Crystal  Space group  Case  Functional  Remark  Result
Pd₃P  Pnma  +0.8% uniaxial strain along [010]  r²SCAN  -  average DOS within approximately ±0.4 eV of the Fermi level 0.362 states/eV per atom; strain energy 0.311 meV per atom; uniaxial stress (tension positive) 0.939 GPa
FePtPdNi  Pmm2  +3.6% biaxial strain in the (001) plane  revPBE  -  average DOS within approximately ±0.4 eV of the Fermi level 0.955 states/eV per atom; near-EF spin polarization -55.87 %; largest atomic spin magnetic moment 3.279 μ_B
Ni₉Pt₂Fe  P4/mmm  +2% biaxial strain in the (110) plane  GGA-PBEsol  -  average DOS within approximately ±0.4 eV of the Fermi level 1.291 states/eV per atom; near-EF spin polarization -51.90 %; largest atomic spin magnetic moment 2.859 μ_B; strain energy 11.62 meV per atom; ⟨σ∥⟩ (tension positive) 8.294 GPa
Sn₄Ge₃Si₅  Cm  +2% biaxial strain in the (010) plane  AM05  -  average DOS within approximately ±0.4 eV of the Fermi level 0.076 states/eV per atom; strain energy 8.156 meV per atom; ⟨σ∥⟩ (tension positive) 2.271 GPa
Ge3Si3P8  Pm  -  GGA-PBEsol  doubtful  average DOS within approximately ±0.4 eV of the Fermi level 0.206 states/eV per atom
palladium diselenide  Pa-3  +1.6% biaxial strain in the (111) plane, other dimensions held  GGA-PBE  -  average DOS within approximately ±0.4 eV of the Fermi level 0.578 states/eV per atom; strain energy 5.163 meV per atom; ⟨σ∥⟩ (tension positive) 2.702 GPa
Ta₃CN₂  Amm2  +1.5% uniaxial strain along [010]  GGA-PBE  -  average DOS within approximately ±0.4 eV of the Fermi level 0.228 states/eV per atom; strain energy 3.261 meV per atom; uniaxial stress (tension positive) 5.981 GPa
MnPt5Ni6  P4/mmm  +1% biaxial strain in the (001) plane  r²SCAN  -  average DOS within approximately ±0.4 eV of the Fermi level 0.938 states/eV per atom; near-EF spin polarization -55.08 %; largest atomic spin magnetic moment 3.756 μ_B; strain energy 1.606 meV per atom; ⟨σ∥⟩ (tension positive) 1.862 GPa
ThMoB4  Cmmm  -  BLYP  -  average DOS within approximately ±0.4 eV of the Fermi level 0.354 states/eV per atom
As2Sr2CaCu2O8  I4/mmm  -  PBE+D3(BJ)  -  average DOS within approximately ±0.4 eV of the Fermi level 0.184 states/eV per atom
Au2CuSn3  C2/m  -2% uniaxial strain along [010]  GGA-PBE  -  average DOS within approximately ±0.4 eV of the Fermi level 0.375 states/eV per atom; uniaxial stress (tension positive) -0.666 GPa
Hf₃CN₂  C2/m  -  DFT-LDA  -  average DOS within approximately ±0.4 eV of the Fermi level 0.247 states/eV per atom; energy difference ΔE with respect to the C2/m arrangement having 50% dissimilar-atom pairs 9.678 meV per atom